DFT results

With r2SCAN, we obtain for As4 Hf2 Ni2 Pd2 Ti1 in Pm (at 600 kelvin) a frequency below which heat is carried in 100 nm grains (50%) of 53 cm-1 and a frequency below which heat is carried in 100 nm grains (90%) of 96 cm-1.
Calculations on Ca2 O9 Pb1 Si3 in P-1 (at 300 kelvin) with r2SCAN yield a frequency below which heat is carried in 100 nm grains (50%) of 58 cm-1 and a frequency below which heat is carried in 100 nm grains (90%) of 296 cm-1.